Simulation summary

Task: estimate the r2SCAN+rVV10 result for a Si dangling bond backed by three C near the nitrided SiO$_{2}$/4H-SiC interface on the polar faces (0.7 Å into the 4H-SiC from interface 1, the Si face, (0001), of 4H-SiC against nitrided SiO2, total charge 0, reaction: Si-H + HF → Si-F + H2) (remark: one path at one site in one model; the products have a lower arrangement; not checked against measurements).
Answer: E$_{FS}$ relative to isolated neutral passivated site + HF(g) -1.25 eV

Task: estimate the RPBE result for a Ga dangling bond with two As and one O back-bond near the Al$_{2}$O$_{3}$/Ga-terminated GaAs(001) interface (0.8 Å into the GaAs from interface 1, the upper cation-terminated (001) face of GaAs against Al2O3, total charge 0, reaction: among the atoms of Ga-H + HF, a step that breaks Ga-H, Al-O, Al-O, O-Al and F-H and forms Ga-O, O-Al, O-Al, Al-F, Al-F, Al-O, Al-O and H-H) (remark: one path at one site in one model; the products have a lower arrangement; not checked against measurements).
Answer: E$_{FS}$ relative to isolated neutral passivated site + HF(g) 0.21 eV

Task: estimate the r2SCAN+rVV10 result for near-interface trivalent germanium (two Ge back bonds, one O back bond), HfO$_{2}$ on Ge(001) (0.4 Å into the Ge from interface 2, the lower (001) face of Ge against HfO2, total charge 0, reaction: among the atoms of Ge-H + HF, a step that breaks Ge-H, O-Hf, Hf-O, O-H and Hf-F and forms Ge-F, Hf-O and H-H) (remark: one path at one site in one model; an end point may not be fully relaxed; may include a change elsewhere in the stack; not checked against measurements).
Answer: E$_{FS}$ relative to isolated neutral passivated site + HF(g) -0.22 eV